Simulation summary

freestanding ZrO2 membrane with (010) faces and 4 cation layers, derived from the centrosymmetric Pbcn polymorph, indexed on a 5.0 × 5.6 × 5.2 Å cell, bare; r2SCAN+rVV10 (remark: this method missed its lab check; the Pbcn crystal isn't quite a minimum; it may have no barrier to the lower form; only metastable); cation interlayer relaxation Δd_1,2 vs. bulk (counted from the surface inward, top and bottom averaged): 0.8 %; cation interlayer relaxation Δd_2,3 vs. bulk (counted from the surface inward, top and bottom averaged): 0.3 %
reaction Ru(EtCp)(dmpd)* → Ru(dmpd)* + (EtCp)* on Ru(0001) precovered with 0.6 dmpd per nm², 1.59 nm² cell, dmpd: 2,4-dimethylpentadienyl; r2SCAN+rVV10//rev-vdW-DF2 (remark: the same calculation in rev-vdW-DF2 missed its lab check on clean surfaces' barriers; any barrier to entering the layer is left out; DFT didn't follow the whole path; the saddle is mainly another motion than the bond's breaking); apparent activation energy relative to the gas-phase reactant: -0.30 eV
product complex of the gas-phase abstraction NbH3Cp2 + OH → NbH2Cp2 + H2O, doublet; PW6B95-D3(BJ)//ωB97X-D3(BJ) (remark: not checked against measurements); enthalpy relative to the separated reactants at 298 K: -255.5 kJ mol⁻¹
GaMe3 adsorbed on bare monoclinic HfO2(001), coverage 0.95 per nm², intact; r2SCAN+rVV10 (remark: the surface is metastable, as it has a lower form); adsorbate net charge from Bader analysis: 0.02 e; adsorbate-induced shift of the vacuum level: -0.29 eV
gaseous SiH2(iPr), name: dihydrido(isopropyl)silicon; CCSD(T)//ωB97X-D3(BJ); adiabatic electron affinity Eea: 1.28 eV
hydroxylated wurtzite ZnO(0001), with 5.6 bridging OH per nm², O atom (bonded to Mo) of intact adsorbed MoO2Cl2, coverage 0.92 per nm²; PBEsol ΔSCF on r2SCAN+rVV10 geometries (remark: not checked against measurements; the slab has an unscreened polarization field; partly dissociated, with a bond stretched by over 18%; a bond of the surface opens; less sure, as electrons probably drifted into a level that the hole pulls down); O 1s binding energy shift relative to O bonded to Mo in gas-phase MoO2Cl2: -4.16 eV
surface reaction CH3C(O)CHCCHC_ads → CH2C(O)CHCCHC_ads + H_ads on single-crystal Ir(111); optB88-vdW//rev-vdW-DF2 (remark: the same calculation in rev-vdW-DF2 missed its lab check); barrier height from the adsorbed reactant to the transition state: 0.90 eV
non-crystalline In–Ga–Zn oxide with [In]:[Ga]:[Zn] = 5:1:3, Ga atom (bonded to 5 O; 2.50 Å from the defect) at an O vacancy (charge +2; the missing O was bonded to 3 In and 1 Ga; nearest metals In at 2.3 Å, In at 2.3 Å, Ga at 2.5 Å, In at 2.6 Å and In at 3.4 Å); r2SCAN (remark: such values missed their lab check; a learned potential made the glass); ⁷¹Ga quadrupolar coupling constant C_Q: 18.5 MHz; electric field gradient asymmetry parameter: 0.80
isolated MgO(210) slab of 19 cation planes built from the B1 (Fm-3m) phase, bare; r2SCAN+rVV10 (remark: not checked against measurements; the k-mesh can miss a band edge); mean electron affinity χ of the two faces, referenced to the bulk conduction band minimum: -0.11 eV
amorphous ternary oxide containing indium and gallium in a mole ratio of 3 to 1, O atom (bonded to 4 In; 3.49 Å from the defect) at interstitial H (charge -1; as H on metal; nearest metals In at 1.8 Å, In at 2.1 Å, In at 3.1 Å, In at 3.5 Å and In at 3.7 Å); r2SCAN (remark: not checked against measurements; a learned potential made the glass; usually not the lowest form at this charge; without the cell's charged background, about 0.2 eV higher per unit of positive charge; with the core hole its sign may differ); initial-state oxygen 1s core-electron binding energy minus its mean value in the film without defects: -0.20 eV; initial-state O 1s core-level binding energy shift relative to the same atom in the defect-free structure: -0.11 eV
fragmentation of the vapor-phase tetrahydrofuran adduct BBr3·THF on electron capture into a neutral bromine atom and [BBr2·THF]⁻ (a cluster of weakly bound fragments), thf: tetrahydrofuran; r2SCAN-D4//ωB97X-D3(BJ) (remark: not checked against measurements); 0 K thermochemical limit for the reaction: 3.18 eV
gas-phase MoF3(NH2) fragmenting into MoF2(NH2) and atomic fluorine; r2SCAN-D4//ωB97X-D3(BJ) (remark: not checked against measurements); bond dissociation energy at 0 K: 4.75 eV